Simulation summary

At the DFT-r2SCAN level, an O atom (neighbours Ga at 1.88 Å (which has 4 O), In at 2.22 Å (5 O), In at 2.23 Å (6 O), In at 2.37 Å (6 O); 3.46 Å from the defect) at an O vacancy (charge +1; the missing O was bonded to 2 In and 1 Ga; nearest metals In at 1.9 Å, In at 2.0 Å, Ga at 2.3 Å, Ga at 3.6 Å and Ga at 3.6 Å) in amorphous In-Ga-O with In:Ga = 1:1 (remark: not checked against measurements; a learned potential made the glass; this form is never the stable one in HSE06) shows a ¹⁷O a$_{iso}$ of -45.3 MHz, a smallest-magnitude ¹⁷O A-tensor principal component of -37.3 MHz, a principal value of A(¹⁷O) with the second-largest magnitude of -37.5 MHz and an oxygen-17 principal hyperfine parameter A of largest magnitude of -61.2 MHz.
According to PBEsol on rescaled r²SCAN geometries, a substrate-free layer, 0.76 nm thick, parallel to the (100) plane of Rh [#225] (4 atomic layers, 300 K, current along [001]) (remark: not checked against measurements; functionals differ widely on its moments) has a ballistic-limit G/W of 24.7 G₀/nm, a Sharvin conductance per unit cross section G$_{Sh}$/A of 2.53 ×10¹⁵ S/m², a bulk-normalized ballistic conductance per area of 1.06 and a σ/σ$_{bulk}$ in the constant relaxation time approximation with τ = τ$_{bulk}$ of 0.689.
According to LAK, an interstitial O atom in a stack of amorphous SiO$_2$ between two W(110) electrodes, with 1.8 excess O atoms per nm² (2.0 Å from the electrode's outer plane at interface 2, 8.8×10¹³ per cm²) (remark: one site in one model; not checked against measurements) has a defect formation energy at the electrode Fermi level, referenced to O$_2$ molecules of -4.06 eV.
According to HSE06-D3(BJ)//r²SCAN+rVV10, the reaction SiH4(g) + Cl* → H* + SiH3Cl(g) (exchange with a surface group; the two bonds swap partners) at a surface Si atom on Cl-passivated Si(001)-(2×1) with one Ge atom immediately below the reaction site (2.36 nm² cell) (remark: not checked against measurements) has an activation energy from the adsorbed state of 1.55 eV, a saddle-point energy relative to the separated reactants of 1.37 eV and an activation energy of the reverse reaction starting from the adsorbed products of 1.35 eV.
According to r²SCAN on PBEsol geometries, randomly placed Al vacancies in Al5Mo [R-3c] (6.2 per 100 lattice sites, or 8% of the Al sites) (remark: many defects may have changed form on relaxing) has a Fermi-level DOS per atom of 0.32 states/(eV atom).
According to transition-state theory on r²SCAN+rVV10, the reaction Hf-O-H* + Ti(OMe)4 → Hf-O-Ti(OMe)3* + MeOH (next cycle's ligand exchange; following O-H* + HfCl4 → O-HfCl3* + HCl and then O-HfCl3* + H2O → O-HfCl2(OH)* + HCl and then O-HfCl2(OH)* + H2O → O-HfCl(OH)2* + HCl and then O-HfCl(OH)2* + H2O → O-Hf(OH)3* + HCl; the grafted Hf is bonded to one O and one OH of the surface) on α-cristobalite SiO2(101) with 4.9 single silanols per nm² (1.63 nm² cell) (remark: this method missed its lab check on barriers; the products lie above the transition state) has a log10(k/s⁻¹) from the adsorbed state at 100 °C of 2.1, a log10(k/s⁻¹) from the adsorbed state at 200 °C of 4.3, a log10(k/s⁻¹) from the adsorbed state at 300 °C of 5.7 and a log10(k/s⁻¹) from the adsorbed state at 400 °C of 6.7.
At the CCSD(T) with measured sublimation enthalpies level, the overall ALD reaction MoBr$_4$(g) + 4 SiH(CH$_3$)$_3$(g) → Mo(s) + 4 SiBr(CH$_3$)$_3$(g) + 2 H$_2$(g) shows a change in enthalpy on reaction, ΔH, at 298 K of -4.22 eV.
According to HSE06 on r²SCAN geometries, an O atom (neighbours Ga at 1.78 Å (which has 3 O), Zn at 1.94 Å (5 O), Zn at 2.05 Å (6 O); 2.83 Å from the defect) at an O vacancy (charge +1; the missing O was bonded to 1 In, 1 Ga and 2 Zn; nearest metals Ga at 1.9 Å, Zn at 2.2 Å, Zn at 2.3 Å, In at 2.5 Å and Zn at 3.3 Å) in glassy InGaZnO$_4$ (remark: not checked against measurements; a learned potential made the glass; it may ionize in a larger cell; this form is never the stable one in HSE06) has a ¹⁷O a$_{iso}$ of -45.7 MHz, a smallest-magnitude ¹⁷O A-tensor principal component of -35.4 MHz, a principal value of A(¹⁷O) with the second-largest magnitude of -35.9 MHz and an oxygen-17 principal hyperfine parameter A of largest magnitude of -65.9 MHz.
According to harmonic transition-state theory on rev-vdW-DF2, the reaction Ru(CH2CHCH2)(cod)* → Ru(CH2CHCH2)* + cod* on Ru(0001) (cod: 1,5-cyclooctadiene) (remark: this method missed its lab check on barriers; only an estimate, as no saddle converged) has a log10 of the forward rate constant in s⁻¹ at 200 °C of -3.9, a log10 of the forward rate constant in s⁻¹ at 300 °C of -0.5, a log10 of the forward rate constant in s⁻¹ at 400 °C of 1.9 and a log₁₀(k_−1/s⁻¹), reverse step, per site with θ = 1 for each reacting adsorbate, T = 300 °C of -3.7.
According to DFT-PBEsol, the bcc Mo(110) / 6 atomic planes of O-terminated monoclinic MoO2(010) / bcc Mo(110) junction (listed from the bottom up, matched at 12:3:12 surface cells, strained by up to 2.8%, each crystal's close-packed rows turned from the last one's by 12° then 12°) (remark: the same calculation in r2SCAN missed its lab check; an idealized interface; a layer is distorted or partly rebuilt; a lower structure may exist) has an interface work of adhesion, MoO$_2$/top Mo of 3.35 J m-2.
At the r²SCAN+rVV10//rev-vdW-DF2 level, the reaction Ir(EtCp)(CO)* → Ir(EtCp)* + CO* on Ir(111) (remark: this method puts whole depositions too far uphill) shows a reaction energy with each species adsorbed separately of -0.31 eV.
According to PBEsol ΔSCF on HSE06 geometries, a Si atom (bonded to 1 H at 1.49 Å, 1 O at 1.63 Å and 2 Si at 2.29 to 2.32 Å; bonded to the added H; 2.3 Å into the Si from the interface) at an O vacancy with added H (charge 0; spin moment 1 μB; 1.1 Å into the Si from the interface) in a stack of atomistic model 2 of SiO$_2$ on the (001) surface of silicon (remark: atoms' shifts narrowly missed their lab check; one small model of the interface; the passivant doesn't stay bonded at the defect; the frozen core made Si's shifts 12% too large in test molecules) has a Si 2p initial-state shift with respect to the average binding energy in the interior of the silicon without the defect of 0.03 eV and a core-hole relaxation contribution to the Si 2p photoelectron binding-energy shift, with zero at the mean line inside the defect-free silicon of 0.56 eV.
At the DFT (LDA) level, bismuth-doped HfO$_2$ in the polar Pca2_1 phase, Bi on 12.5% of cation sites with compensating V_O on 3.12% of O sites (stress-free, one quasi-random Hf28Bi4O62 cell, uniform polarization reversal with the polar and spacer layers swapping roles) (remark: the same calculation in r2SCAN+rVV10 missed its lab check; real films switch at far lower fields) shows an intrinsic E$_c$ from the steepest slope of the path (forward) of 12.3 MV/cm and an intrinsic coercive field from the maximum slope of the switching path, backward of 4.7 MV/cm.
At the CCSD(T)//ωB97X-D3(BJ) level, H atom loss from gaseous CHI$_2$ to form CI$_2$ (remark: not checked against measurements) shows a bond cleavage energy at 0 K of 3.80 eV.
According to RPBE//PBE0-D3(BJ), the gas-phase reaction Sc(MeCp)3 → ScH(MeCp)2 + cyclo[C(CH2)CHCHCHCH] (remark: not checked against measurements) has a reaction enthalpy Δ$_r$H at T = 298 K of 142.2 kJ/mol.
At the DFT-r2SCAN level, N on Si's site next to Zn on Si's site in diamond cubic Si [Fd-3m] (charge -1, C3v symmetry, atom: the defect's N, with 3 Si as neighbours) shows a single-atom spring constant k$_{max}$ along the stiffest direction with all other atoms clamped of 17.1 eV/Å², an on-site IFC (intermediate axis, other atoms fixed) of 16.8 eV/Å² and a minimum principal value of the onsite force-constant tensor Φ$_{ii}$ (all other atoms clamped) of 5.46 eV/Å².
At the transition-state theory on r²SCAN+rVV10 level, the reaction HfCp(NMe2)3 → C11H22HfN3* + H* (by C-H scission; HfCp(NMe2)3 = (cyclopentadienyl)tris(dimethylamido)hafnium) at a full inhibitor layer of pyrrole (bound by pyrrole → C4H4N* + ½ H2; 4.7 per nm²), less one molecule per cell, on bare W(110) (1.48 nm² cell, gas at 10 Pa) (remark: not checked against measurements; a product has no bond to the surface, and might desorb; assumes that the H is carried off; with estimated vibrations) shows a lg(r$_{net}$ / s⁻¹) per site, competing pathways excluded, T = 150 °C of -2.9, a lg(r$_{net}$ / s⁻¹) per site, competing pathways excluded, T = 250 °C of -3.8 and a lg(r$_{net}$ / s⁻¹) per site, competing pathways excluded, T = 350 °C of -4.3.
At the DFT-r2SCAN level, a Zn atom (neighbours O at 1.93, 1.96, 2.00 and 2.01 Å; nearest metal Zn at 2.79 Å; 2.26 Å from the defect) at an O vacancy (charge +2; the missing O was bonded to 1 In and 3 Zn; nearest metals Zn at 2.3 Å, Zn at 2.3 Å, Zn at 2.5 Å, In at 2.5 Å and Zn at 3.0 Å) in amorphous In-Zn oxide (In:Zn = 1:1) (remark: such values missed their lab check; a learned potential made the glass) shows a ⁶⁷Zn quadrupole coupling C_Q (eQV_zz/h) of 34.4 MHz and an electric field gradient asymmetry parameter of 0.23.
At the ωB97M-V//ωB97X-D3(BJ) level, gaseous OsO (name: osmium monoxide) (remark: a ground state's spin is unsure; spin-contaminated; lacks the spin-orbit correction) shows an ionisation energy (vertical) of 9.01 eV.
At the ωB97M-V/SMD//B3LYP-D4 level, the fifth transition state in the aqueous cleavage of the Si-O bond of Si(OH)F2-OSiH3 (a cluster model of SiO2) by H2F3⁻ (3 further explicit waters, etchant at 1 mol/L, associative path; at this point: Si-O breaks and H transfer) shows a Wiberg bond index of the Si–O bond to the leaving group of 0.07, an intrinsic atomic orbital (IAO) charge on the Si center of 2.03 e and an IAO atomic charge on the departing O atom of -0.88 e.
At the r²SCAN+rVV10 level, the reaction Ga* + 3 F* + 2 PMe3(g) → Ga vacancy + GaF3(PMe3)2(g) at a top Ga atom (originally bonded to 3 F and 2 O) on fluorinated β-Ga$_2$O$_3$(010) with 11.6 F/nm² (1.37 nm² cell) (remark: not checked against measurements; the surface is metastable, as it has a lower form) shows an overall reaction energy, normalised to the number of atoms removed of 2.33 eV.
According to ωB97M-V/SMD//B3LYP-D4 with 12 explicit outer waters, the aqueous equilibrium [Fe(NH3)(H2O)5]²⁺ ⇌ [Fe(NH3)(OH)(H2O)3]⁺ + H2O + H⁺ (remark: this method missed its lab check; the method's mean absolute error on like measurements is 1.6 log units) has an ionisation constant pKa at 25 °C of 8.5 and a standard reaction free energy ΔG° at 25 °C of 48.7 kJ/mol.
At the rev-vdW-DF2 level, the reaction Ti(N(CH3)2)4* → Ti(N(CH3)2)3* + N(CH3)2* on Al-terminated γ-TiAl(110) (remark: this method puts whole depositions too far uphill) shows a reaction energy with each species adsorbed separately of -1.29 eV.
At the ωB97X-D3(BJ) level, the transition state of the gas-phase reaction Al(CH3CH(CH3)O)(CH3)2 + SiCl(OSiH3)3 → Al(CH3)2Cl + Si(OSiH3)3(OCH(CH3)2) (singlet path; second reactant: a molecular model of a chloride; surface modeled: silica) shows a bond-forming Si···O distance of 2.40 Å and a Mayer bond order of the forming Si-O bond of 0.20.
At the PBEsol on r²SCAN+rVV10 geometries level, a shorted capacitor of polar (Pca21) ZrO2 (001) between Co-ended CoSi2(001) electrodes (8 cation planes thick, fluorite-type CoSi2 strained to fit the film, abrupt single-domain model, polarization counted from cubic fluorite) (remark: not checked against measurements) shows an electric field across the film thickness (negative when opposing the polarisation) of 5.7 MV/cm.
At the ωB97M-V without VV10//ωB97X-D3(BJ) level, gaseous SnCl2(OEt) (name: dichloro(ethoxo)tin) shows a magnitude of the dipole moment of 2.96 D.
At the DFT-r2SCAN level, interstitial hydrogen in amorphous indium gallium zinc oxide (In:Ga:Zn = 5:1:6) (remark: a learned potential made the glass; not checked against measurements; some of its traps are shallow in r2SCAN, and may ionise in a larger cell) shows a standard deviation among sites of the energy of the hydroxyl form with two neighbouring trapped electrons minus that of the hydride form in the -1 charge state of 0.44 eV.
According to r²SCAN + T-matrix and Boltzmann transport, interstitial Si in α-Al2O3 [R-3c] (charge +4, no free-carrier scattering, 1e20 defects/cm³, averaged over directions) (remark: this method missed its lab check on dopants that give free carriers; the defect's scattering is probably a little low) has a phonon thermal conductivity degradation (T = 300 K) of 29 % and an increase in inverse thermal conductivity at 300 K of 10 m K/kW.
At the HSE06 on r²SCAN geometries level, an O atom (bonded to 1 In and 3 Zn; 3.14 Å from the defect) at interstitial H (charge +1; as a hydroxyl; nearest metals Zn at 2.3 Å, In at 2.6 Å, In at 2.8 Å, In at 2.9 Å and Zn at 3.2 Å) in amorphous In-Zn-O with In:Zn = 1:2 (remark: such values missed their lab check; a learned potential made the glass) shows a ¹⁷O quadrupolar coupling constant C_Q of 2.69 MHz.
According to DFT-r2SCAN, a Zn atom (neighbours O at 1.87, 1.91, 1.98 and 2.01 Å; nearest metal Zn at 2.77 Å; 3.29 Å from the defect) at interstitial H (charge 0; as H on metal; nearest metals Zn at 1.7 Å, Zn at 1.8 Å, Zn at 2.1 Å, Zn at 3.0 Å and Zn at 3.1 Å) in amorphous In-Zn-O with In:Zn = 1:5 (remark: a learned potential made the glass; the structure isn't a minimum in HSE06; this form is never the stable one in HSE06) has a l = 0 component of the spin population in the atom's PAW augmentation sphere of -0.002 electrons, a p-electron spin moment of the atom within its PAW sphere of -0.001 electrons and an on-site d spin population (PAW sphere) of 0.012 electrons.
At the r²SCAN+rVV10 level, a short-circuited Pt(001)/PbZr$_{0.5}$Ti$_{0.5}$O$_3$(001)/Pt(001) capacitor with a tetragonal P4mm film (17 cation planes thick, ending in PbO, ordered alloy, fcc Pt strained to fit the film, abrupt single-domain model) (remark: not checked against measurements) shows an electric field across the film thickness (negative when opposing the polarisation) of -1.4 MV/cm.
According to r²SCAN+rVV10, a free-standing HfO$_2$ slab (parent phase: non-polar orthorhombic Pbcn, orientation: (110), cation layers: 3) (indexed on a 4.9 × 5.7 × 5.2 Å cell, bare) (remark: not checked against measurements) has an interlayer spacing between cation layers 1 and 2 (numbered from the surface, averaged over both faces) of 3.689 Å.